DFT results

- amorphous oxide of Ga and Zn in the atomic ratio 1:2, Zn atom (with a share of the trapped electrons; neighbours O at 2.02, 2.12 and 2.18 Å; nearest metal Ga at 2.40 Å; 1.76 Å from the defect) at an O vacancy holding one H (charge -1; as H on metal; the missing O was bonded to 2 Ga and 1 Zn; nearest metals Zn at 1.8 Å, Ga at 1.9 Å, Ga at 2.1 Å, Zn at 2.7 Å and Ga at 3.4 Å): LAK ΔSCF on r2SCAN geometries (remark: not checked against measurements; a learned potential made the glass; metals trap two of the electrons, and in HSE06 such forms are almost never as stable as charge +1; without the cell's charged background, about 0.2 eV higher per unit of positive charge) XPS chemical shift ΔEb of the Zn 2p level relative to its mean in the defect-free film 0.31 eV
- amorphous In-Ga-Zn oxide (In:Ga:Zn = 5:1:3), Zn atom (neighbours O at 1.88, 1.97, 1.98 and 1.99 Å; nearest metal Zn at 3.03 Å), defect-free, quenched sample 5: LAK ΔSCF on r2SCAN geometries (remark: not checked against measurements; a learned potential made the glass) XPS chemical shift ΔEb of the Zn 2p level relative to its mean in the defect-free film -0.15 eV
- amorphous In-Ga-Zn-O (In:Ga:Zn = 1:3:6), Zn atom (neighbours O at 1.96, 1.98 and 2.05 Å; H at 1.58 Å; nearest metal Zn at 2.87 Å; 1.58 Å from the defect) at interstitial H (charge -1; as H on metal; nearest metals Zn at 1.6 Å, In at 2.2 Å, Zn at 2.6 Å, Ga at 2.7 Å and Ga at 3.1 Å): r2SCAN ΔSCF (remark: not checked against measurements; a learned potential made the glass; usually not the lowest form at this charge; includes a lasting rearrangement of the glass; without the cell's charged background, about 0.2 eV higher per unit of positive charge) XPS chemical shift ΔEb of the Zn 2p level relative to its mean in the defect-free film 0.05 eV
- amorphous In-Zn oxide (In:Zn = 1:3), nearest metal to an H on metal at an O vacancy holding one H (charge +1): r2SCAN ΔSCF (remark: not checked against measurements; a learned potential made the glass; without the cell's charged background, about 0.2 eV higher per unit of positive charge; some sites aren't minima in HSE06; some sites include a lasting rearrangement of the glass) Zn 2p BE shift vs. the defect-free film's Zn mean (average of 20 Zn sites) 0.38 eV, min. ΔBE(Zn 2p) (20 Zn sites, vs. mean Zn BE of the defect-free film) 0.09 eV, ΔBE(Zn 2p) relative to the Zn mean in the defect-free film (max of 20 Zn sites) 1.03 eV
- amorphous InGaZnO4 quenched at 3 K/ps, nearest metal to an H on metal at interstitial H (charge -1): HSE06 ΔSCF on r2SCAN geometries (remark: not checked against measurements; a learned potential made the glass; without the cell's charged background, about 0.2 eV higher per unit of positive charge; some sites include a lasting rearrangement of the glass; most sites probably have a lower form) site-averaged zinc 2p core-electron binding energy shift (ΔCEBE) for the 6 sites bonded to 4 oxygen and 1 hydrogen atoms, relative to the zinc mean in the defect-free film -0.06 eV
- amorphous oxide of In and Zn in the atomic ratio 1:5, Zn atom (neighbours O at 1.83, 1.86 and 1.95 Å; nearest metal Zn at 2.95 Å; 2.75 Å from the defect) at interstitial H (charge +1; as a hydroxyl; nearest metals Zn at 2.2 Å, Zn at 2.3 Å, Zn at 2.5 Å, Zn at 2.8 Å and Zn at 2.9 Å): r2SCAN ΔSCF (remark: not checked against measurements; a learned potential made the glass; without the cell's charged background, about 0.2 eV higher per unit of positive charge) XPS chemical shift ΔEb of the Zn 2p level relative to its mean in the defect-free film 0.85 eV